Computed values

- Ti5Nb3C4 (Cm), neutral Ti vacancy (site 3 of 4), 24-atom cell: DFT-PBEsol density of states N(E) averaged over approximately E_F ± 0.4 eV 0.571 states/eV per atom